Relaxed structures from a DFT study of the reaction O-Sb(OEt)2* + H → O-Sb(OEt)(OCHMe)* + H2 (hydrogen abstraction by a radical; following O-H* + Sb(OEt)3 → O-Sb(OEt)2* + EtOH; the grafted Sb is bonded to one O of the surface) on α-cristobalite SiO2(101) with 4.9 single silanols per nm²

They can include metastable forms and reference structures, such as a clean host or a free molecule. Learned potentials proposed many of the starting structures, and made any amorphous part.

A slab (C4H25O66SbSi32), relaxed in r2SCAN+rVV10 with the first 40 atoms held:
128
Lattice="12.8567 0 0 -2.0524 12.6918 0 0 0 25" pbc="T T F"
H 7.08 2.814 6
H 3.353 5.987 6
H -0.375 9.16 6
H 8.755 12.333 6
H 1.73 0.184 6.474
H 10.859 3.357 6.474
H 7.132 6.53 6.474
H 3.405 9.703 6.474
O 5.86 1.102 7.332
O 2.133 4.275 7.332
O 11.262 7.448 7.332
O 7.535 10.621 7.332
Si 6.589 2.542 7.355
Si 2.862 5.715 7.355
Si -0.866 8.888 7.355
Si 8.264 12.061 7.355
Si 2.254 0.295 7.843
O 9.267 0.518 7.774
Si 11.383 3.467 7.843
O 5.539 3.691 7.774
Si 7.656 6.64 7.843
O 1.812 6.864 7.774
Si 3.929 9.813 7.843
O 10.941 10.037 7.774
O 0 2.816 7.898
O 9.129 5.989 7.898
O 5.402 9.162 7.898
O 1.675 12.335 7.898
Si 5.232 0.017 8.345
O 2.383 1.84 8.29
Si 1.505 3.19 8.345
O 11.512 5.013 8.29
Si 10.634 6.363 8.345
O 7.785 8.186 8.29
Si 6.907 9.536 8.345
O 4.058 11.358 8.29
O 7.806 2.577 8.414
O 4.078 5.75 8.414
O 0.351 8.923 8.414
O 9.481 12.096 8.414
Si 10.777 11.238 8.85
Si 9.108 1.72 8.854
O 10.407 2.678 8.863
Si 5.378 4.892 8.856
O 6.68 5.847 8.863
Si 1.65 8.066 8.854
O 2.954 9.02 8.864
O -0.774 12.189 8.865
O 5.232 0.646 9.836
O 1.517 3.843 9.814
O 10.659 7.004 9.823
O 6.947 10.173 9.823
O 10.542 10.664 10.339
O 8.943 1.147 10.357
O 5.192 4.33 10.362
O 1.459 7.498 10.355
O 0.11 2.146 11.243
O 9.203 5.33 11.229
O 5.473 8.505 11.221
Si 4.582 0.406 11.297
Si 0.86 3.584 11.257
Si 9.983 6.75 11.26
Si 6.266 9.918 11.254
O 1.74 11.682 11.266
O -0.183 4.773 11.594
O 8.956 7.949 11.595
O 5.25 11.129 11.574
O 3.585 1.621 11.666
Si 9.414 1.357 11.895
Si 5.66 4.534 11.901
Si 1.923 7.698 11.895
Si 11.052 10.845 11.864
O -0.339 10.2 12.029
O 7.136 3.931 12.149
O 3.402 7.099 12.139
O 10.889 0.765 12.168
O 9.508 2.922 12.279
O 5.777 6.101 12.285
O 2.032 9.256 12.305
O -1.667 12.403 12.267
O 5.768 0.405 12.403
Si 12.448 1.113 12.389
O 2.033 3.645 12.36
Si 8.684 4.304 12.378
O 11.139 6.769 12.393
Si 4.947 7.481 12.37
O 7.413 9.934 12.395
Si 1.181 10.632 12.374
Si -0.399 5.898 12.741
Si 8.736 9.069 12.746
Si 5.045 12.242 12.731
O 8.356 0.561 12.827
Si 3.328 2.769 12.789
O 0.877 6.889 12.83
O 10.009 10.062 12.827
O 4.62 3.749 12.856
O -0.146 1.794 13.847
O 8.918 5.002 13.835
O 5.171 8.204 13.82
O 1.311 11.324 13.813
H 0.783 1.823 14.132
O 2.897 2.15 14.212
H 9.828 4.963 14.164
O -0.753 5.18 14.161
H 6.071 8.143 14.17
O 8.392 8.344 14.164
H 5.037 10.543 14.176
O 4.806 11.481 14.158
H -0.352 4.322 14.337
H 8.746 7.458 14.302
H 3.461 1.485 14.691
H 6.262 1.238 14.984
H -0.466 12.512 15.01
H 10.943 10.531 15.395
O 4.411 0.503 15.562
Sb 2.119 11.225 15.592
H 10.072 12.032 15.74
C 5.619 1.211 15.869
C -0.662 12.164 16.029
H 5.311 2.24 16.081
C 10.895 11.392 16.064
O 0.405 11.321 16.485
H 1.345 0.349 16.683
H 4.697 12.327 16.82
C 6.364 0.631 17.05
H 10.686 11.035 17.073
H 7.22 1.261 17.297
H 5.716 0.573 17.927

A slab (C4H25O66SbSi32), relaxed in r2SCAN+rVV10 with the first 40 atoms held:
128
Lattice="12.8567 0 0 -2.0524 12.6918 0 0 0 25" pbc="T T F"
H 7.08 2.814 6
H 3.353 5.987 6
H -0.375 9.16 6
H 8.755 12.333 6
H 1.73 0.184 6.474
H 10.859 3.357 6.474
H 7.132 6.53 6.474
H 3.405 9.703 6.474
O 5.86 1.102 7.332
O 2.133 4.275 7.332
O 11.262 7.448 7.332
O 7.535 10.621 7.332
Si 6.589 2.542 7.355
Si 2.862 5.715 7.355
Si -0.866 8.888 7.355
Si 8.264 12.061 7.355
Si 2.254 0.294 7.843
O 9.266 0.518 7.774
Si 11.383 3.467 7.843
O 5.539 3.691 7.774
Si 7.656 6.64 7.843
O 1.812 6.864 7.774
Si 3.929 9.813 7.843
O 10.942 10.037 7.774
O 0 2.816 7.898
O 9.129 5.989 7.898
O 5.402 9.162 7.898
O 1.675 12.335 7.898
Si 5.232 0.017 8.345
O 2.383 1.84 8.29
Si 1.505 3.19 8.345
O 11.512 5.013 8.29
Si 10.634 6.363 8.345
O 7.785 8.186 8.29
Si 6.907 9.536 8.345
O 4.058 11.358 8.29
O 7.806 2.577 8.414
O 4.078 5.75 8.414
O 0.351 8.923 8.414
O 9.48 12.096 8.414
Si 10.776 11.238 8.85
Si 9.108 1.719 8.855
O 10.407 2.678 8.864
Si 5.378 4.893 8.856
O 6.68 5.848 8.863
Si 1.65 8.065 8.853
O 2.953 9.02 8.864
O -0.774 12.189 8.866
O 5.228 0.64 9.838
O 1.519 3.845 9.813
O 10.66 7.007 9.822
O 6.948 10.175 9.822
O 10.537 10.667 10.34
O 8.944 1.148 10.359
O 5.194 4.331 10.361
O 1.461 7.494 10.354
O 0.118 2.147 11.244
O 9.205 5.335 11.228
O 5.466 8.519 11.221
Si 4.586 0.415 11.305
Si 0.863 3.587 11.257
Si 9.986 6.754 11.259
Si 6.266 9.929 11.254
O 1.74 11.694 11.299
O -0.184 4.773 11.593
O 8.959 7.954 11.594
O 5.258 11.146 11.572
O 3.594 1.636 11.666
Si 9.419 1.361 11.896
Si 5.666 4.543 11.898
Si 1.927 7.695 11.892
Si 11.052 10.845 11.863
O -0.341 10.194 12.017
O 7.139 3.934 12.149
O 3.406 7.097 12.137
O 10.894 0.769 12.166
O 9.514 2.927 12.275
O 5.788 6.112 12.273
O 2.035 9.253 12.297
O -1.663 12.402 12.268
O 5.777 0.42 12.405
Si 12.454 1.113 12.389
O 2.035 3.654 12.361
Si 8.687 4.307 12.377
O 11.141 6.773 12.392
Si 4.95 7.487 12.366
O 7.414 9.939 12.395
Si 1.176 10.623 12.382
Si -0.397 5.9 12.739
Si 8.736 9.073 12.745
Si 5.05 12.254 12.735
O 8.365 0.567 12.834
Si 3.334 2.785 12.789
O 0.88 6.889 12.829
O 10.01 10.065 12.83
O 4.623 3.768 12.858
O -0.141 1.794 13.847
O 8.921 5.006 13.834
O 5.176 8.202 13.82
O 1.276 11.273 13.843
H 0.788 1.826 14.132
O 2.913 2.165 14.215
H 9.831 4.969 14.163
O -0.751 5.181 14.159
H 6.076 8.138 14.171
O 8.393 8.345 14.162
H 5.068 10.55 14.175
O 4.806 11.48 14.154
H -0.356 4.319 14.33
H 8.743 7.457 14.297
H 3.495 1.499 14.671
H -0.421 12.55 15.074
O 4.475 0.479 15.432
H 5.872 1.958 15.366
H 11.021 10.529 15.403
Sb 2.134 11.22 15.594
H 10.117 12.013 15.736
C 5.587 1.147 16.045
H 6.442 0.466 16.11
C 10.941 11.383 16.078
C -0.628 12.175 16.082
O 0.447 11.344 16.539
H 1.355 0.345 16.754
H 10.711 11.014 17.078
H 4.359 2.367 17.323
C 5.21 1.69 17.405
H 6.048 2.237 17.843
H 4.937 0.88 18.085

A slab (C4H25O66SbSi32), relaxed in r2SCAN+rVV10 with the first 40 atoms held:
128
Lattice="12.8567 0 0 -2.0524 12.6918 0 0 0 25" pbc="T T F"
H 7.08 2.814 6
H 3.353 5.987 6
H -0.375 9.16 6
H 8.755 12.333 6
H 1.73 0.184 6.474
H 10.859 3.357 6.474
H 7.132 6.53 6.474
H 3.405 9.703 6.474
O 5.86 1.102 7.332
O 2.133 4.275 7.332
O 11.262 7.448 7.332
O 7.535 10.621 7.332
Si 6.589 2.542 7.355
Si 2.862 5.715 7.355
Si -0.866 8.888 7.355
Si 8.264 12.061 7.355
Si 2.254 0.295 7.843
O 9.267 0.518 7.774
Si 11.383 3.467 7.843
O 5.539 3.691 7.774
Si 7.656 6.64 7.843
O 1.812 6.864 7.774
Si 3.929 9.813 7.843
O 10.941 10.037 7.774
O 0 2.816 7.898
O 9.129 5.989 7.898
O 5.402 9.162 7.898
O 1.675 12.335 7.898
Si 5.232 0.017 8.345
O 2.383 1.84 8.29
Si 1.505 3.19 8.345
O 11.512 5.013 8.29
Si 10.634 6.363 8.345
O 7.785 8.186 8.29
Si 6.907 9.536 8.345
O 4.058 11.358 8.29
O 7.806 2.577 8.414
O 4.078 5.75 8.414
O 0.351 8.923 8.414
O 9.481 12.096 8.414
Si 10.776 11.238 8.849
Si 9.108 1.72 8.854
O 10.407 2.678 8.864
Si 5.378 4.893 8.855
O 6.681 5.847 8.863
Si 1.65 8.066 8.854
O 2.953 9.02 8.863
O -0.774 12.189 8.865
O 5.232 0.645 9.835
O 1.521 3.837 9.818
O 10.657 7 9.826
O 6.948 10.174 9.822
O 10.537 10.664 10.338
O 8.94 1.148 10.358
O 5.194 4.331 10.359
O 1.461 7.5 10.357
O 0.104 2.141 11.24
O 9.204 5.326 11.235
O 5.475 8.507 11.219
Si 4.585 0.405 11.296
Si 0.861 3.575 11.26
Si 9.986 6.745 11.264
Si 6.268 9.92 11.254
O 1.742 11.682 11.268
O -0.179 4.767 11.596
O 8.959 7.944 11.6
O 5.252 11.129 11.576
O 3.59 1.621 11.665
Si 9.412 1.353 11.896
Si 5.661 4.538 11.897
Si 1.926 7.697 11.896
Si 11.05 10.841 11.862
O -0.34 10.195 12.017
O 7.133 3.926 12.149
O 3.405 7.1 12.139
O 10.887 0.758 12.163
O 9.507 2.917 12.284
O 5.784 6.105 12.28
O 2.031 9.255 12.31
O -1.667 12.399 12.269
O 5.772 0.404 12.399
Si 12.445 1.107 12.387
O 2.024 3.623 12.374
Si 8.681 4.298 12.382
O 11.143 6.763 12.395
Si 4.95 7.483 12.368
O 7.416 9.933 12.394
Si 1.177 10.63 12.37
Si -0.394 5.893 12.742
Si 8.737 9.067 12.747
Si 5.044 12.24 12.737
O 8.357 0.558 12.831
Si 3.335 2.766 12.792
O 4.613 3.763 12.849
O 0.881 6.885 12.83
O 10.012 10.058 12.829
O -0.153 1.788 13.845
O 8.909 4.995 13.841
O 5.176 8.203 13.819
O 1.289 11.32 13.813
H 0.772 1.805 14.14
O 2.936 2.141 14.223
H 9.816 4.953 14.176
O -0.741 5.175 14.164
H 6.077 8.143 14.169
O 8.391 8.346 14.167
H 5.059 10.544 14.183
O 4.804 11.476 14.161
H -0.346 4.313 14.332
H 8.744 7.46 14.309
H 6.435 2.031 14.561
H 3.537 1.51 14.694
H -0.455 12.532 15.036
H 10.915 10.575 15.408
O 4.506 0.448 15.514
H 5.339 3.008 15.544
C 6.115 2.242 15.583
Sb 2.102 11.191 15.583
H 10.075 12.09 15.77
H 6.968 2.647 16.132
C 10.887 11.431 16.085
C -0.656 12.177 16.052
H 6.413 0.247 16.322
C 5.61 0.99 16.262
O 0.397 11.311 16.496
H 1.369 0.358 16.715
H 10.674 11.069 17.092
H 5.274 1.214 17.281

A slab (C4H24O66SbSi32, net moment 1 μB), relaxed in r2SCAN+rVV10 with the first 40 atoms held:
127
Lattice="12.8567 0 0 -2.0524 12.6918 0 0 0 25" pbc="T T F"
H 7.08 2.814 6
H 3.353 5.987 6
H -0.375 9.16 6
H 8.755 12.333 6
H 1.73 0.184 6.474
H 10.859 3.357 6.474
H 7.132 6.53 6.474
H 3.405 9.703 6.474
O 5.86 1.102 7.332
O 2.133 4.275 7.332
O 11.262 7.448 7.332
O 7.535 10.621 7.332
Si 6.589 2.542 7.355
Si 2.862 5.715 7.355
Si -0.866 8.888 7.355
Si 8.264 12.061 7.355
Si 2.254 0.295 7.843
O 9.267 0.518 7.774
Si 11.383 3.467 7.843
O 5.539 3.691 7.774
Si 7.656 6.64 7.843
O 1.812 6.864 7.774
Si 3.929 9.813 7.843
O 10.941 10.037 7.774
O 0 2.816 7.898
O 9.129 5.989 7.898
O 5.402 9.162 7.898
O 1.675 12.335 7.898
Si 5.232 0.017 8.345
O 2.383 1.84 8.29
Si 1.505 3.19 8.345
O 11.512 5.013 8.29
Si 10.634 6.363 8.345
O 7.785 8.186 8.29
Si 6.907 9.536 8.345
O 4.058 11.358 8.29
O 7.806 2.577 8.414
O 4.078 5.75 8.414
O 0.351 8.923 8.414
O 9.481 12.096 8.414
Si 9.108 1.719 8.854
O 10.407 2.678 8.863
Si 5.378 4.892 8.855
O 6.68 5.848 8.863
Si 1.651 8.065 8.853
O 2.954 9.02 8.864
Si 10.776 11.238 8.85
O -0.774 12.189 8.865
O 5.237 0.654 9.831
O 1.519 3.839 9.817
O 10.656 7.001 9.825
O 6.943 10.173 9.823
O 10.539 10.663 10.34
O 8.94 1.145 10.356
O 5.195 4.328 10.359
O 1.462 7.495 10.354
O 0.092 2.153 11.242
O 9.196 5.337 11.241
O 5.477 8.508 11.229
O 1.742 11.684 11.238
Si 4.581 0.41 11.287
Si 0.856 3.583 11.259
Si 9.983 6.753 11.264
Si 6.268 9.923 11.258
O -0.178 4.78 11.593
O 8.964 7.959 11.6
O 5.251 11.131 11.585
O 3.58 1.621 11.656
Si 9.41 1.356 11.893
Si 5.659 4.533 11.899
Si 1.927 7.699 11.892
Si 11.053 10.85 11.863
O -0.337 10.205 12.02
O 3.405 7.102 12.142
O 10.883 0.759 12.167
O 7.132 3.925 12.155
O 9.508 2.922 12.273
O 5.779 6.1 12.281
O 2.035 9.259 12.293
Si 1.186 10.636 12.348
O -1.664 12.411 12.255
O 5.763 0.407 12.396
Si 12.441 1.114 12.387
O 2.022 3.629 12.371
Si 8.68 4.301 12.383
O 11.14 6.771 12.396
Si 4.951 7.48 12.374
O 7.418 9.943 12.397
Si -0.395 5.903 12.742
Si 8.741 9.08 12.749
Si 5.037 12.249 12.736
O 8.351 0.566 12.829
Si 3.327 2.762 12.788
O 4.61 3.755 12.847
O 0.879 6.896 12.831
O 10.015 10.073 12.836
O -0.159 1.788 13.847
O 8.914 4.989 13.845
O 5.178 8.193 13.829
O 1.334 11.344 13.78
H 0.763 1.805 14.152
O 2.917 2.134 14.213
H 9.823 4.949 14.174
O -0.745 5.185 14.163
H 6.079 8.131 14.175
O 8.394 8.356 14.168
H 5.091 10.58 14.211
O 4.785 11.495 14.166
H -0.336 4.331 14.343
H 8.761 7.478 14.317
H 6.451 1.994 14.632
H 3.506 1.496 14.691
H -0.564 12.464 14.971
O 4.466 0.437 15.524
H 5.299 2.993 15.526
C 6.073 2.232 15.628
Sb 2.11 11.174 15.558
C -0.696 11.984 15.935
H 10.49 10.657 16.142
H 10.091 12.38 16.097
H 6.892 2.654 16.214
C 5.533 0.997 16.312
H 6.331 0.255 16.431
O 0.342 11.249 16.415
C 10.821 11.657 16.462
H 5.146 1.244 17.306
H 10.808 11.662 17.555

A slab (C4H24O66SbSi32, net moment 1 μB), relaxed in r2SCAN+rVV10 with the first 40 atoms held:
127
Lattice="12.8567 0 0 -2.0524 12.6918 0 0 0 25" pbc="T T F"
H 7.08 2.814 6
H 3.353 5.987 6
H -0.375 9.16 6
H 8.755 12.333 6
H 1.73 0.184 6.474
H 10.859 3.357 6.474
H 7.132 6.53 6.474
H 3.405 9.703 6.474
O 5.86 1.102 7.332
O 2.133 4.275 7.332
O 11.262 7.448 7.332
O 7.535 10.621 7.332
Si 6.589 2.542 7.355
Si 2.862 5.715 7.355
Si -0.866 8.888 7.355
Si 8.264 12.061 7.355
Si 2.254 0.295 7.843
O 9.267 0.518 7.774
Si 11.383 3.467 7.843
O 5.539 3.691 7.774
Si 7.656 6.64 7.843
O 1.812 6.864 7.774
Si 3.929 9.813 7.843
O 10.941 10.037 7.774
O 0 2.816 7.898
O 9.129 5.989 7.898
O 5.402 9.162 7.898
O 1.675 12.335 7.898
Si 5.232 0.017 8.345
O 2.383 1.84 8.29
Si 1.505 3.19 8.345
O 11.512 5.013 8.29
Si 10.634 6.363 8.345
O 7.785 8.186 8.29
Si 6.907 9.536 8.345
O 4.058 11.358 8.29
O 7.806 2.577 8.414
O 4.078 5.75 8.414
O 0.351 8.923 8.414
O 9.481 12.096 8.414
Si 10.776 11.238 8.85
Si 9.107 1.719 8.853
O 10.407 2.678 8.863
Si 5.378 4.892 8.855
O 6.68 5.848 8.863
Si 1.651 8.066 8.853
O 2.954 9.02 8.864
O -0.774 12.189 8.865
O 5.236 0.652 9.832
O 1.52 3.838 9.818
O 10.655 7.001 9.825
O 6.944 10.174 9.823
O 10.541 10.664 10.34
O 8.937 1.145 10.355
O 5.195 4.328 10.358
O 1.462 7.496 10.355
O 0.093 2.15 11.239
O 9.197 5.335 11.241
O 5.476 8.508 11.226
O 1.741 11.683 11.243
Si 4.581 0.408 11.288
Si 0.857 3.58 11.26
Si 9.983 6.752 11.265
Si 6.267 9.922 11.257
O -0.177 4.777 11.595
O 8.962 7.956 11.601
O 5.251 11.131 11.582
O 3.583 1.621 11.656
Si 9.409 1.355 11.892
Si 5.66 4.534 11.897
Si 1.927 7.699 11.893
Si 11.053 10.85 11.864
O -0.337 10.204 12.025
O 3.405 7.101 12.142
O 10.882 0.756 12.161
O 7.132 3.924 12.153
O 9.509 2.92 12.273
O 5.781 6.101 12.279
O 2.034 9.259 12.297
O -1.666 12.409 12.259
O 5.763 0.405 12.397
Si 12.439 1.112 12.384
O 2.021 3.623 12.374
Si 8.681 4.299 12.383
O 11.142 6.77 12.395
Si 4.952 7.48 12.372
O 7.417 9.941 12.396
Si 1.185 10.636 12.355
Si -0.395 5.901 12.743
Si 8.74 9.078 12.749
Si 5.038 12.248 12.736
O 8.351 0.565 12.829
Si 3.33 2.762 12.788
O 4.61 3.757 12.847
O 0.88 6.894 12.831
O 10.014 10.07 12.834
O -0.167 1.792 13.843
O 8.913 4.986 13.846
O 5.18 8.193 13.826
O 1.333 11.341 13.787
H 0.756 1.817 14.143
O 2.929 2.132 14.216
H 9.822 4.946 14.176
O -0.746 5.186 14.164
H 6.081 8.13 14.173
O 8.392 8.359 14.169
H 5.092 10.575 14.208
O 4.79 11.491 14.165
H -0.338 4.333 14.347
H 8.766 7.484 14.326
H 6.45 1.973 14.627
H 3.522 1.498 14.691
H -0.461 12.683 15.177
O 4.467 0.427 15.542
H 5.313 2.98 15.531
C 6.084 2.214 15.626
Sb 2.122 11.161 15.56
H 10.629 10.553 15.664
H 10.083 12.215 15.931
C -0.669 11.99 15.985
H 6.911 2.633 16.202
C 10.825 11.474 16.233
C 5.544 0.984 16.318
H 6.34 0.239 16.432
O 0.362 11.225 16.435
H 5.167 1.235 17.316
H 10.676 11.236 17.289

A slab (C4H24O66SbSi32, net moment 1 μB), relaxed in r2SCAN+rVV10 with the first 40 atoms held:
127
Lattice="12.8567 0 0 -2.0524 12.6918 0 0 0 25" pbc="T T F"
H 7.08 2.814 6
H 3.353 5.987 6
H -0.375 9.16 6
H 8.755 12.333 6
H 1.73 0.184 6.474
H 10.859 3.357 6.474
H 7.132 6.53 6.474
H 3.405 9.703 6.474
O 5.86 1.102 7.332
O 2.133 4.275 7.332
O 11.262 7.448 7.332
O 7.535 10.621 7.332
Si 6.589 2.542 7.355
Si 2.862 5.715 7.355
Si -0.866 8.888 7.355
Si 8.264 12.061 7.355
Si 2.254 0.295 7.843
O 9.267 0.518 7.774
Si 11.383 3.467 7.843
O 5.539 3.691 7.774
Si 7.656 6.64 7.843
O 1.812 6.864 7.774
Si 3.929 9.813 7.843
O 10.941 10.037 7.774
O 0 2.816 7.898
O 9.129 5.989 7.898
O 5.402 9.162 7.898
O 1.675 12.335 7.898
Si 5.232 0.017 8.345
O 2.383 1.84 8.29
Si 1.505 3.19 8.345
O 11.512 5.013 8.29
Si 10.634 6.363 8.345
O 7.785 8.186 8.29
Si 6.907 9.536 8.345
O 4.058 11.358 8.29
O 7.806 2.577 8.414
O 4.078 5.75 8.414
O 0.351 8.923 8.414
O 9.481 12.096 8.414
Si 10.776 11.238 8.85
Si 9.108 1.721 8.85
O 10.407 2.678 8.863
Si 5.378 4.892 8.855
O 6.68 5.848 8.863
Si 1.65 8.065 8.855
O 2.953 9.02 8.863
O -0.774 12.188 8.865
O 5.232 0.63 9.841
O 1.531 3.843 9.816
O 10.657 7.006 9.823
O 6.944 10.173 9.823
O 10.531 10.667 10.34
O 8.936 1.149 10.352
O 5.197 4.324 10.358
O 1.463 7.501 10.359
O 0.105 2.149 11.217
O 9.181 5.354 11.234
O 5.457 8.528 11.232
Si 4.581 0.408 11.303
Si 0.865 3.581 11.255
Si 9.982 6.762 11.261
Si 6.261 9.934 11.256
O 1.732 11.691 11.311
O 3.593 1.635 11.647
O -0.176 4.773 11.586
O 8.969 7.974 11.596
O 5.26 11.159 11.575
Si 9.418 1.375 11.882
Si 5.66 4.54 11.896
Si 1.921 7.699 11.901
Si 11.042 10.854 11.864
O -0.354 10.198 12.022
O 10.887 0.771 12.146
O 7.132 3.931 12.159
O 3.4 7.106 12.151
O 9.519 2.942 12.253
O 5.781 6.111 12.262
O 2.02 9.257 12.316
O -1.666 12.414 12.257
O 5.766 0.418 12.411
Si 12.445 1.122 12.369
O 2.021 3.621 12.379
Si 8.68 4.314 12.378
O 11.139 6.765 12.392
Si 4.947 7.487 12.374
O 7.407 9.946 12.4
Si 1.158 10.627 12.399
Si -0.399 5.892 12.738
Si 8.733 9.087 12.75
Si 5.054 12.273 12.73
O 8.36 0.596 12.826
Si 3.336 2.765 12.788
O 4.609 3.77 12.85
O 0.874 6.885 12.832
O 9.999 10.088 12.84
O -0.16 1.822 13.819
O 8.921 4.996 13.841
O 5.187 8.186 13.832
O 1.247 11.277 13.865
H 0.755 1.795 14.141
O 2.949 2.114 14.21
H 9.833 4.958 14.163
O -0.752 5.162 14.151
H 6.091 8.119 14.171
O 8.381 8.355 14.163
H 5.172 10.616 14.219
O 4.829 11.517 14.163
H -0.373 4.288 14.302
H 8.76 7.482 14.317
H 3.518 1.438 14.655
H 6.438 1.932 14.737
H -0.894 12.195 14.937
Sb 2.288 11.052 15.519
O 4.441 0.347 15.562
H 5.232 2.929 15.559
C 6.01 2.18 15.71
C -0.938 12.456 16.002
H 1.73 0.666 16.125
H 0.084 0.021 16.248
H 6.795 2.623 16.326
C 5.456 0.948 16.388
H 6.264 0.228 16.568
O 0.741 10.786 16.706
C -0.469 11.349 16.854
H 5.014 1.204 17.357
H -1.065 10.907 17.643

A slab (C4H24O66SbSi32, net moment 1 μB), relaxed in r2SCAN+rVV10 with the first 40 atoms held:
127
Lattice="12.8567 0 0 -2.0524 12.6918 0 0 0 25" pbc="T T F"
H 7.08 2.814 6
H 3.353 5.987 6
H -0.375 9.16 6
H 8.755 12.333 6
H 1.73 0.184 6.474
H 10.859 3.357 6.474
H 7.132 6.53 6.474
H 3.405 9.703 6.474
O 5.86 1.102 7.332
O 2.133 4.275 7.332
O 11.262 7.448 7.332
O 7.535 10.621 7.332
Si 6.589 2.542 7.355
Si 2.862 5.715 7.355
Si -0.866 8.888 7.355
Si 8.264 12.061 7.355
Si 2.254 0.295 7.843
O 9.267 0.518 7.774
Si 11.383 3.467 7.843
O 5.539 3.691 7.774
Si 7.656 6.64 7.843
O 1.812 6.864 7.774
Si 3.929 9.813 7.843
O 10.941 10.037 7.774
O 0 2.816 7.898
O 9.129 5.989 7.898
O 5.402 9.162 7.898
O 1.675 12.335 7.898
Si 5.232 0.017 8.345
O 2.383 1.84 8.29
Si 1.505 3.19 8.345
O 11.512 5.013 8.29
Si 10.634 6.363 8.345
O 7.785 8.186 8.29
Si 6.907 9.536 8.345
O 4.058 11.358 8.29
O 7.806 2.577 8.414
O 4.078 5.75 8.414
O 0.351 8.923 8.414
O 9.481 12.096 8.414
Si 10.776 11.237 8.849
Si 9.108 1.719 8.853
O 10.407 2.678 8.863
Si 5.379 4.893 8.854
O 6.68 5.848 8.863
Si 1.651 8.066 8.854
O 2.954 9.02 8.863
O -0.775 12.189 8.865
O 5.234 0.644 9.835
O 1.521 3.835 9.82
O 10.656 7.002 9.825
O 6.946 10.175 9.822
O 10.535 10.657 10.335
O 8.939 1.146 10.356
O 5.197 4.328 10.358
O 1.463 7.507 10.36
O 0.092 2.15 11.243
O 9.198 5.334 11.237
O 5.467 8.516 11.222
Si 4.58 0.409 11.294
Si 0.858 3.579 11.262
Si 9.982 6.751 11.263
Si 6.264 9.926 11.254
O 1.734 11.688 11.269
O -0.174 4.779 11.594
O 8.958 7.953 11.598
O 5.252 11.14 11.573
O 3.588 1.629 11.654
Si 9.411 1.357 11.893
Si 5.662 4.541 11.896
Si 1.924 7.707 11.9
Si 11.047 10.843 11.857
O -0.345 10.195 12.017
O 3.402 7.109 12.148
O 10.882 0.757 12.165
O 7.133 3.931 12.156
O -1.668 12.403 12.248
O 9.509 2.923 12.273
O 5.781 6.109 12.272
O 2.028 9.265 12.316
O 5.763 0.408 12.402
Si 12.441 1.106 12.384
O 2.019 3.622 12.38
Si 8.682 4.302 12.383
O 11.139 6.769 12.394
Si 4.949 7.487 12.371
O 7.411 9.94 12.395
Si 1.169 10.638 12.373
Si -0.396 5.902 12.742
Si 8.733 9.075 12.746
Si 5.04 12.25 12.733
O 8.351 0.569 12.829
Si 3.335 2.767 12.789
O 4.61 3.769 12.846
O 0.877 6.897 12.833
O 10.007 10.067 12.829
O -0.151 1.775 13.846
O 8.918 4.992 13.843
O 5.184 8.2 13.824
O 1.277 11.334 13.815
H 0.772 1.759 14.146
O 2.953 2.132 14.219
H 9.827 4.952 14.172
O -0.748 5.184 14.162
H 6.086 8.134 14.169
O 8.385 8.354 14.166
H 5.099 10.567 14.196
O 4.797 11.484 14.157
H -0.332 4.335 14.347
H 8.759 7.481 14.323
H 6.465 2.009 14.62
H 3.557 1.491 14.672
H 10.851 10.916 15.271
O 4.51 0.419 15.519
H 5.319 2.982 15.549
C 6.102 2.226 15.626
Sb 2.149 11.158 15.552
H 1.805 0.419 15.837
H 10.232 12.418 15.972
C 10.947 11.608 16.121
H 6.927 2.647 16.204
C -0.539 12.146 16.237
C 5.586 0.975 16.299
H 6.392 0.239 16.39
O 0.45 11.262 16.541
H 10.664 11.046 17.016
H 5.214 1.202 17.304
